RPBE ΔSCF on r2SCAN+rVV10 geometries run on bare NiAl (110) substrate, F atom (bonded to 2 Al of the surface) of reacted CF2 (split into CF (on Al and Ni) and F (on Al)), adsorbate coverage of 1.08 per nm² (remark: not checked against measurements; other products may be lower) finished: F 1s core-level shift (CLS) from F bound to C in gas-phase CF2 after conversion to the vacuum scale by adding the adsorbate-free surface's work function = -5.96 eV
r2SCAN ΔSCF on r2SCAN+rVV10 geometries run on pristine α-Al2O3(0001), F atom (in C2H6FSi; bonded to Si, and to Al of the surface) of reacted SiMe3F (split into C2H6FSi (on Al and O) and CH3 (on Al)), adsorbate coverage of 0.73 per nm² (remark: not checked against measurements; other products may be lower) finished: core-level F 1s binding-energy shift (relative to F bonded to Si in gaseous SiMe3F) = 0.92 eV, initial-state part of the F 1s shift (relative to F bonded to Si in gaseous SiMe3F) = 2.11 eV, final-state (screening) part of the F 1s shift (relative to F bonded to Si in gaseous SiMe3F) = -1.19 eV
PBEsol ΔSCF on r2SCAN+rVV10 geometries run on bare Ge(100) in the p(2×2) buckled-dimer reconstruction, F atom (bonded to Ge of the surface; one of 2 alike) of reacted F2 (split into 2 × F (on Ge)), adsorbate coverage of 0.78 per nm² (remark: not checked against measurements; other products may be lower) finished: F 1s CLS vs. F-bonded F in gas-phase F2 = -8.11 eV
PBEsol ΔSCF on r2SCAN+rVV10 geometries run on H-terminated Si0.5Ge0.5(100)-(2×1) (one H per dimer atom), F atom (in F2N; bonded to N; one of 2 alike) of reacted NF3 (split into F2N (on Ge) and F (on Si)), adsorbate coverage of 0.82 per nm² (remark: not checked against measurements; one random arrangement of the alloy; other products may be lower; less sure, as electrons probably drifted into a level that the hole pulls down) finished: F 1s binding energy shift relative to F bonded to N in gas-phase NF3 = -4.31 eV
PBEsol ΔSCF on r2SCAN+rVV10 geometries run on bare TiN(100), F atom (in C2F3O2; bonded to C; one of 3 alike) of reacted CF3COOH (split into C2F3O2 (on Ti) and H (on N)), coverage 0.86 per nm² (remark: not checked against measurements; other products may be lower; the hole is probably overscreened in this small cell; a charge-transfer final state, so the main line may lie higher) finished: F 1s core-level shift (CLS) from F bound to C in gas-phase CF3COOH after conversion to the vacuum scale by adding the adsorbate-free surface's work function = -2.70 eV
PBEsol ΔSCF on r2SCAN+rVV10 geometries run on Ru(0001), with a quarter layer of O in hcp hollows (2×2), F atom (bonded to Ta; one of 4 alike) of intact adsorbed TaF5, coverage 0.99 per nm² (remark: not checked against measurements) finished: F 1s CLS w.r.t. Ta-bound F in TaF5(g) (heavy-neighbour distance 1.84 Å, adsorbate-free surface WF added) = -3.66 eV
PBEsol ΔSCF on r2SCAN geometries run on diamond cubic Si in Fd-3m, Te on Si's site next to interstitial F, charge +1, atom: F with 1 Si at 1.71 Å, part of the defect (remark: such values missed their lab check, which had only other elements; one k-point can split like atoms by about 0.3 eV) finished: ΔEB(F 1s) relative to F_i (q = +1) = -2.57 eV
r2SCAN ΔSCF on r2SCAN+rVV10 geometries run on pristine molybdenum (110) substrate, F atom (bonded to Mo, and to Mo of the surface; F-Mo 2.14 Å, F-surface Mo 2.03 Å; one of 2 alike) of intact adsorbed MoF6, adsorbate coverage of 0.89 per nm² (remark: not checked against measurements; at best metastable, as a reacted form is lower) finished: F 1s core-level shift (CLS) from F bound to Mo in gas-phase MoF6 after conversion to the vacuum scale by adding the adsorbate-free surface's work function = -4.22 eV, ΔBE_initial(F 1s) vs. F bonded to Mo in MoF6(g), with Φ of the adsorbate-free surface added = -1.72 eV, final-state effect on the F 1s core-electron binding energy shift from F bonded to Mo in gaseous MoF6, with energy scales aligned by adding the adsorbate-free surface's work function = -2.50 eV
PBEsol ΔSCF on r2SCAN+rVV10 geometries run on bare (-111) surface of monoclinic HfO2, F atom (in C4F5; bonded to C; F-C 1.38 Å; one of 2 alike) of reacted hexafluorobutadiene (split into C4F5 (on Hf and O) and F (on Hf)), adsorbate coverage of 0.76 per nm² (remark: not checked against measurements; other products may be lower) finished: F 1s CLS (ref. F bonded to C in C4F6 gas, heavy-neighbour distance 1.31 Å) = -2.75 eV
r2SCAN ΔSCF on r2SCAN+rVV10 geometries run on clean (001) face of TiSi2 in the C54 structure, F atom (bonded to C, and to Ti of the surface; F-C 1.33 Å, F-surface Ti 2.41 Å) of intact adsorbed hexafluorobutadiene, adsorbate coverage of 0.64 per nm² (remark: not checked against measurements; the thin slab distorts; the surface is metastable, as it has a lower form; at best metastable, as a reacted form is lower) finished: F 1s CLS w.r.t. C-bound F in C4F6(g) (heavy-neighbour distance 1.31 Å, adsorbate-free surface WF added) = -1.84 eV, initial-state part of the F 1s shift (relative to F bonded to C in gaseous C4F6, 1.31 Å from its heavy neighbour, after adding the adsorbate-free surface's work function) = 0.75 eV, final-state (screening) part of the F 1s shift (relative to F bonded to C in gaseous C4F6, 1.31 Å from its heavy neighbour, after adding the adsorbate-free surface's work function) = -2.59 eV
PBEsol ΔSCF on r2SCAN+rVV10 geometries run on amorphous SiO2 with 4.1 Si-CH3 per nm², F atom (bonded to Si of the surface) of reacted F2 (split into F (on Si) and CH3F (with CH3 from the slab, with no bond to the surface)), coverage 0.69 per nm² (remark: not checked against measurements; one small patch, and a learned potential made the glass; other products may be lower) finished: F 1s CLS vs. F-bonded F in gas-phase F2 = -5.25 eV
PBEsol ΔSCF on r2SCAN+rVV10 geometries run on clean amorphous InGaZnO4 surface, F atom (bonded to Mo, and to Zn of the surface) of intact adsorbed MoF6, adsorbate coverage of 0.86 per nm² (remark: not checked against measurements; one small patch, and a learned potential made the glass; partly dissociated, with a bond stretched by over 18%; a bond of the surface opens) finished: F 1s binding energy shift relative to F bonded to Mo in gas-phase MoF6 = -2.32 eV